Within vdW-DF3-opt2, Sn2Ge5Si9 [P1] is found to have a calculated gap between the highest occupied and lowest unoccupied levels of 0.184 eV. Na$_4$NpO$_5$ [I4/m] was studied in HSE06, where its calculated gap between the highest occupied and lowest unoccupied levels equals 4.010 eV and its maximum site-projected spin moment equals 0.993 μB. Within r2SCAN+rVV10, NaCl-type SnTe is found to have a calculated gap between the highest occupied and lowest unoccupied levels of 0.048 eV. Within rev-vdW-DF2, As substituting for N in Ca4PdN2 [Cmcm] (25% As) is found to have a calculated gap between the highest occupied and lowest unoccupied levels of 0.000 eV. Within r2SCAN, a neutral P vacancy (site 2 of 4) in Ga3Al3N2P4 [Pm] (24-atom cell) is found to have a calculated gap between the highest occupied and lowest unoccupied levels of 0.000 eV. The neutral Se vacancy (next to 2 Bi, 2 Se and 3 Sr) in SrAuBiSe$_3$ [P2$_1$/m] (24-site supercell) was studied in HSE06, where its calculated gap between the highest occupied and lowest unoccupied levels equals 0.000 eV. A Hf-for-W substitution in hexagonal WO$_3$ [P6/mmm] (11.1% Hf substitution) was studied in DSH, where its calculated gap between the highest occupied and lowest unoccupied levels equals 0.000 eV. Within r2SCAN+rVV10, an O-for-N substitution (site 3 of 4) in Ta$_4$Nb$_3$N$_7$ [P$\bar{6}$m2] (3.57% O substitution) is found to have a calculated gap between the highest occupied and lowest unoccupied levels of 0.000 eV.